First-principles data

r²SCAN+rVV10 gives LaMoO4 (C2/c) a calculated band gap of 0.1 eV.
Boltzmann equation in r²SCAN predicts that cadmium germanium nitride (Pna21) has a share of the lattice thermal conductivity that is tunnelling between modes at 300 K by the Boltzmann equation in r2SCAN of 0.51 %, a ratio of the best direction's lattice thermal conductivity to the worst's at 300 K by the Boltzmann equation in r2SCAN of 1.17, a lattice thermal conductivity in its worst direction at 300 K by the Boltzmann equation in r2SCAN of 23.39 W/(m K), a mean width of the phonons, as a share of their frequency, at 300 K by the Boltzmann equation in r2SCAN of 0.74 % and a mean lattice thermal conductivity in r2SCAN at 300 K of 26.07 W/(m K).
r2SCAN gives the (110) face of MnFe8 (I4/mmm) a work function of 4.6 eV.
r²SCAN0, of the electrons alone, at long wavelengths gives Ba2O(SO4) (C2/m) a birefringence of 0.038 and a refractive index of 1.646.
As measured, MgO (Fm-3m) has an ionisation energy of 9.1 eV (UPS). r2SCAN gives the (10-10) face of wurtzite magnesium monoxide an ionization energy of 5.6 eV.
r²SCAN+rVV10 predicts that Li3VSe4 (P-43m) has a formation energy of -1.1 eV/atom.
r²SCAN, quasi-harmonic to first order predicts that Ta4MoC4 (P3m1) has a mean linear thermal expansion at 300 K by r2SCAN of 5.6 10⁻⁶/K, a mean linear thermal expansion from 300 to 1000 K by r2SCAN of 6.6 10⁻⁶/K, a mean Grüneisen parameter at 300 K by r2SCAN of 1.89 and a thermal pressure coefficient at 300 K by r2SCAN of 5.07 MPa/K.
r2SCAN gives Li2HfN2 (P-3m1) a lattice thermal conductivity along a at 300 K by the Boltzmann equation in r2SCAN of 16.22 W/(m K), a lattice thermal conductivity along b at 300 K by the Boltzmann equation in r2SCAN of 16.22 W/(m K), a lattice thermal conductivity along c at 300 K by the Boltzmann equation in r2SCAN of 6.80 W/(m K), a free path beyond which half of the heat is carried at 300 K by the Boltzmann equation in r2SCAN of 35.4 nm, a mean lattice thermal conductivity with one isotope of each element at 300 K by the Boltzmann equation in r2SCAN of 13.25 W/(m K) and a share of the heat-carrying phonons' scattering that is by four-phonon collisions at 300 K by the Boltzmann equation in r2SCAN of 6.7 %.